First-principles data

* orthorhombic zirconium molybdenum germanide (ZrMoGe) (Pnma), (010) surface plane, 7.1 Å film: TM near-Fermi-level density of states (DOS, window half-width ≈ 0.2 eV) 0.600 states/eV per atom
* tetragonal CaAu2GaAl intermetallic (P4/nmm): r2SCAN+SOC mean atomic volume 20.0 Å³ per atom
* cubic SnO2 (Pa-3), Na substitutional on Sn, 1 in 8: SCAN+rVV10 substitution energy 7.02 eV
* YMoN3 (Pmc21): r2SCAN meta-GGA calculated minimum vertical band gap 1.856 eV
* triclinic VP2O7 (P1), neutral vacant O site (site 1 of 4), 40-atom cell: r2SCAN meta-GGA net μ_spin per cell 6 Bohr magnetons, maximum site-projected spin moment 1.544 Bohr magnetons
* orthorhombic cobalt cadmium silicide (Co2CdSi) (Cmmm): DFT (PBEsol) (remark: doubtful: it relaxed to a cell whose proportions differ from the given one's by over 8%) mean atomic volume 12.2 Å³ per atom
* tetragonal silver gallium aluminum selenide (Ag3Ga2AlSe6) (I-4), Sn substitutional on Ga (site 2 of 3), 1 in 4: PBEsol+D3 (remark: doubtful) net μ_spin per cell 0.236 Bohr magnetons, maximum site-projected spin moment 0.042 Bohr magnetons
* rhombohedral Na2AgSbBr6 (R3): r2SCAN meta-GGA a 7.295 Å, c 19.64 Å
* tetragonal zirconium gold arsenide (Zr4AuAs) (P4/mcc), Ti substitutional on Zr, 1 in 16: r2SCAN meta-GGA a 6.635 Å, c 5.530 Å, mean dopant–neighbour distance over the 5 closest atoms 2.823 Å, relative change in mean atomic volume -1.030 %
* monoclinic Sb2SSeTe (C2/m), 2D form, 1 layer: TM electron affinity 4.58 eV
* rhombohedral Y2CI2 (R-3m), 2D form, 1 layer: vdW-DF2 electron affinity 4.79 eV
* Ga7N2P4As (Cm): Hartree-Fock+SOC calculated largest Eg near the Fermi energy 5.136 eV, calculated energy separation between the highest filled and lowest empty states 5.136 eV